Calculated properties

| Formula | Case | Functional | Remark | Result |
|---|---|---|---|---|
| hydroxylated monoclinic ZrO₂(1̄11) with 4.5 bridging OH nm⁻² | reaction C6H6N* + H2O → aniline + OH* at a full inhibitor layer of aniline (bound by aniline + OH* → C6H6N* + H2O; 2.3 per nm²), simulation cell cross-section 1.33 nm² | r²SCAN+rVV10 | this method missed its lab check on layers' densities and losses | activation barrier (from the adsorbed state) 0.35 eV; transition-state energy (relative to the separated reactants) -0.65 eV; reaction energy (from the separated reactants to the adsorbed products) -1.17 eV; reaction energy (from the separated reactants to the separated products) 0.10 eV; desorption energy of the gaseous product 1.26 eV |
| amorphous SiO₂ with a surface Si-CH₃ density of 4.1 nm⁻² | etch step (*O)3Si(CH3) + HF(g) + NH3(g) → (*O)2SiF(CH3) + *OH + NH3(g) (HF breaking the Si-O back bond, with NH3 as the proton's relay), Si site, reactant r(Si-O) = 1.61, 1.64, 1.66 Å and r(Si-C) = 1.84 Å, rupture of the 1.66 Å bond, A_cell = 1.45 nm² | HSE06-D3(BJ)//r²SCAN+rVV10 with a CCSD(T) cluster correction | r2SCAN+rVV10 missed its lab check on barriers; may include the release of crowding strain; one patch of a glass that a learned potential made; one site of one small amorphous model | activation barrier (from the adsorbed state) 0.52 eV; transition-state energy (relative to the separated reactants) -0.55 eV; reverse barrier (from the adsorbed products) 1.67 eV |
| β-ZrF₄ (100) facet | ligand transfer F* + AlH(CH3)2 → H* + AlF(CH3)2, which hands H to a top Zr atom (originally bonded to 6 F), 1.54 nm^2 surface supercell | ωB97M-V//r²SCAN+rVV10 | r2SCAN+rVV10 missed its lab check on barriers; a higher saddle may lie on the way; a lower path may exist | activation barrier (from the adsorbed state) 0.50 eV; transition-state energy (relative to the separated reactants) -1.25 eV; reverse barrier (from the adsorbed products) 0.33 eV; overall barrier (largest rise from any state to a later one, desorption included) 2.21 eV |
| amorphous-state AlF₃ | ligand transfer F* + AlCl(CH3)2 → CH3* + AlFCl(CH3), which hands CH3 to a top Al atom (originally bonded to 5 F), 1.39 nm^2 surface supercell | ωB97M-V//r²SCAN+rVV10 | r2SCAN+rVV10 missed its lab check on barriers; a higher saddle may lie on the way; one site of one small amorphous model; the barrier may be largely the molecule's release from another site | activation barrier (from the adsorbed state) 1.31 eV; transition-state energy (relative to the separated reactants) -0.76 eV; reverse barrier (from the adsorbed products) 1.09 eV; overall barrier (largest rise from any state to a later one, desorption included) 1.97 eV |
| clean Mo(110) | reaction phenol → OPh* + H* (by O-H scission), simulation cell cross-section 1.12 nm² | rev-vdW-DF2//r²SCAN+rVV10 | r2SCAN+rVV10 missed its lab check on barriers | activation barrier (from the adsorbed state) 0.33 eV; transition-state energy (relative to the separated reactants) -2.35 eV |
| bare Al₂O₃(0001) (α phase) | reaction MoCl5 → MoCl4* + Cl* (dissociative adsorption), periodic surface cell, 1.37 nm² | r²SCAN+rVV10 | this method missed its lab check on barriers; a lower path may exist; the saddle covers only part of the step | activation barrier (from the start of the path) 0.17 eV; transition-state energy (relative to the separated reactants) -2.89 eV |
| bare (010) surface of β-Ga₂O₃ | ligand transfer O* + NbF5 → O-NbF4* + F*, which hands F to a top Ga atom (originally bonded to 3 O), 1.37 nm^2 surface supercell | RPBE//r²SCAN+rVV10 | not checked against measurements; a higher saddle may lie on the way; a ligand has nearly transferred in the adsorbed state; the saddle may be that of another motion; the surface is metastable, as it has a lower form | activation barrier (from the adsorbed state) 0.03 eV |
| amorphous MoO3 with 4.1 OH per nm² (a model of molybdenum's native oxide) | reaction HfCp(NMe2)3 → Hf(C5H5)(NMe2)2* + NMe2* (HfCp(NMe2)3 = (cyclopentadienyl)tris(dimethylamido)hafnium), 1.46 nm² cell | r²SCAN+rVV10 | this method missed its lab check on barriers; a lower path may exist; an electron probably moves on adsorption; one patch of a glass that a learned potential made; the path was followed in a higher electronic state | activation barrier (from the adsorbed state) 0.82 eV |
| H-terminated Si(001)-(2×1) except at the reaction site | reaction Cl* + H* → HCl(g) (recombinative desorption) at neighbouring atoms of two dimers in one row (Si-Cl and C-H), periodic surface cell, 2.36 nm² | RPBE//r²SCAN+rVV10 | r2SCAN+rVV10 missed its lab check on barriers; a higher saddle may lie on the way; a lower path may exist; other bonds change too; the saddle may be that of another motion; the surface rearranged as it relaxed | activation barrier 3.29 eV; reverse barrier (from the adsorbed products) 0.07 eV; overall barrier (largest rise from any state to a later one, desorption included) 3.29 eV |
| Cl-terminated m-HfO₂(1̄11) (9.2 Cl nm⁻²) | ligand transfer Cl* + Sn(acac)2 → acac* + SnCl(acac), which hands acac to a top Hf atom (originally bonded to 4 O and 3 Cl), 1.31 nm^2 surface supercell | RPBE//r²SCAN+rVV10 | r2SCAN+rVV10 missed its lab check on barriers; a lower path may exist; includes the strain of a crowded layer; the saddle may be that of another motion | activation barrier (from the adsorbed state) 2.31 eV; transition-state energy (relative to the separated reactants) 2.85 eV; overall barrier (largest rise from any state to a later one, desorption included) 2.85 eV |
| TiN(111) covered by a complete O layer continuing the N sublattice, with H on one third of the O atoms | reaction O-H* + MoOCl4 → O-MoOCl3* + HCl, simulation cell cross-section 0.93 nm² | rev-vdW-DF2//r²SCAN+rVV10 | r2SCAN+rVV10 missed its lab check on barriers; a lower path may exist; includes a rearrangement of the surface | activation barrier (from the adsorbed state) 0.59 eV |
| clean Ru(0001) | reaction C6H6N* + H2O → aniline + OH* at a full inhibitor layer of aniline (bound by aniline → C6H6N* + ½ H2; 1.9 per nm²), simulation cell cross-section 1.57 nm² | RPBE//r²SCAN+rVV10 | r2SCAN+rVV10 missed its lab check on layers' densities and losses | activation barrier (from the adsorbed state) 0.08 eV; transition-state energy (relative to the separated reactants) -0.05 eV; reaction energy (from the separated reactants to the adsorbed products) -0.11 eV; reaction energy (from the separated reactants to the separated products) 0.23 eV; reaction energy (from the separated reactants to the separated products, with the surface annealed) 0.15 eV; desorption energy of the gaseous product 0.33 eV |
| H-terminated Si(110) with one H per top-layer Si atom | etch step I(g) → I (on its neighbour Si), with the surface's Si-Si parted (the first reaction of I• near the Si-Si chain bond of (*Si)(*SiH)2SiI), 1.25 nm^2 surface supercell | RPBE//r²SCAN+rVV10 | r2SCAN+rVV10 missed its lab check on barriers; a barrierless path may exist; another bond may react more easily; semilocal DFT tends to lower or remove radicals' barriers | activation barrier (from the adsorbed state) 0.31 eV; reverse barrier 0.17 eV |
| H-terminated Si(001)-(2×1) except at the reaction site | reaction SiCl4(g) → SiCl3* + Cl* (dissociative adsorption; SiCl3 goes to the Ge atom and Cl to the Si atom) at the two atoms of one dimer (bare Si and bare Ge), periodic surface cell, 2.36 nm² | HSE06-D3(BJ)//r²SCAN+rVV10 | r2SCAN+rVV10 missed its lab check on barriers | activation barrier (from the adsorbed state) 0.35 eV; transition-state energy (relative to the separated reactants) -0.21 eV; reverse barrier 2.40 eV; overall barrier (largest rise from any state to a later one) 0.35 eV |
| bare W(110) | reaction CoCp(CO)2 → C7H4CoO2* + H* (by C-H scission; CoCp(CO)2 = dicarbonyl(cyclopentadienyl)cobalt), 1.13 nm² cell | rev-vdW-DF2//r²SCAN+rVV10 | r2SCAN+rVV10 missed its lab check on barriers; the adsorbed molecule has a nearly broken bond | activation barrier (from the adsorbed state) 0.93 eV |
| amorphous InGaZnO4 with 6.9 OH per nm² | reaction O-H* + In(acac)3 → O-In(acac)2* + Hacac (first ligand exchange), 1.16 nm² cell | HSE06-D3(BJ)//r²SCAN+rVV10 | r2SCAN+rVV10 missed its lab check on barriers; crowded by its periodic images; one patch of a glass that a learned potential made | activation barrier (from the adsorbed state) 0.73 eV; transition-state energy (relative to the separated reactants) -1.21 eV; reverse barrier (from the adsorbed products) 0.04 eV |
| TiC (100), bare | reaction MoCl5 → MoCl4* + Cl*, simulation cell cross-section 1.21 nm² | r²SCAN+rVV10 | this method missed its lab check on barriers | activation barrier (from the adsorbed state) 1.05 eV; transition-state energy (relative to the separated reactants) -3.32 eV |
| Ge(100)-(2×1), with one H on each dimer atom | etch step (*Ge)2(*GeH)GeH + HF(g) + H2O(g) → (*Ge)2(*GeH)GeF + H2(g) + H2O(g) (HF replacing H, with H2O as the proton's relay), 1.28 nm² cell | HSE06-D3(BJ)//r²SCAN+rVV10 with a ωB97M-V cluster correction | r2SCAN+rVV10 missed its lab check on barriers | activation barrier (from the adsorbed state) 1.77 eV; transition-state energy (relative to the separated reactants) 1.04 eV; reverse barrier (from the adsorbed products) 1.81 eV |
| Pt(111) at a terrace loading of 0.9 F/nm² | etch step *PtF + *F → PtF2(g) (the Pt is an adatom, and takes F from the terrace), 1.07 nm^2 surface supercell | RPBE//r²SCAN+rVV10 | not checked against measurements; its electronic state is in doubt | activation barrier 0.19 eV |
| a-SiOₓ (x = 1.5, Si₄₄O₆₆ model) | reaction Si-Si + NH3 → Si-NH2 + H-Si of one molecule with one Si-Si bond, single reaction site chosen for low ETS, 2.42 Å bond, first shell of attacked Si: 2 O and 2 Si, of leaving Si: 2 O and 2 Si, θ at the leaving atom = 101°, 105° and 125° relative to the bond | PBE0-D3(BJ) on r²SCAN+rVV10 geometries | barely checked against measurements; the glass is a bond-switching model; other bonds change too; probably about 0.2 eV too low, to judge by coupled cluster on molecules; includes the molecule's move from another atom, where it may react more easily; the search may have missed a lower form | activation barrier (from the molecule's lowest state beside the bond) 2.10 eV |
| bare Ir(111) | reaction BCl3 → BCl2* + Cl* (dissociative adsorption), 1.02 nm² cell | rev-vdW-DF2//r²SCAN+rVV10 | r2SCAN+rVV10 missed its lab check on barriers | activation barrier (from the adsorbed state) 0.09 eV; transition-state energy (relative to the separated reactants) -0.97 eV; reverse barrier 0.33 eV; overall barrier (largest rise from any state to a later one) 0.09 eV |
| amorphous-state HfF₄ | ligand transfer F* + BCl3 → Cl* + BFCl2, which hands Cl to a top Hf atom (originally bonded to 6 F), 1.39 nm^2 surface supercell | ωB97M-V//r²SCAN+rVV10 | r2SCAN+rVV10 missed its lab check on barriers; a ligand has nearly transferred in the adsorbed state; a lower path may exist; much of the barrier may be the way back from a partly reacted state; one site of one small amorphous model | activation barrier (from the adsorbed state) 0.15 eV |
| clean Si(001)-(2×1) with a subsurface Sn atom under the reaction site | reaction SiH2Cl2(g) → SiHCl2* + H* (dissociative adsorption) at the two atoms of one dimer (bare Si and bare Si), periodic surface cell, 2.36 nm² | HSE06-D3(BJ)//r²SCAN+rVV10 | r2SCAN+rVV10 missed its lab check on barriers | activation barrier (from the adsorbed state) 0.17 eV; transition-state energy (relative to the separated reactants) -0.35 eV; reverse barrier 2.12 eV; overall barrier (largest rise from any state to a later one) 0.17 eV |
| fluorinated bixbyite Y₂O₃(111) with 3.1 F/nm² | ligand transfer F* + SiCl2(CH3)2 → Cl* + SiFCl(CH3)2, which hands Cl to a top Y atom (originally bonded to 3 O and 3 F), 1.94 nm^2 surface supercell | rev-vdW-DF2//r²SCAN+rVV10 | r2SCAN+rVV10 missed its lab check on barriers | activation barrier (from the adsorbed state) 1.11 eV; transition-state energy (relative to the separated reactants) 0.43 eV; reverse barrier (from the adsorbed products) 1.54 eV; overall barrier (largest rise from any state to a later one, desorption included) 1.11 eV |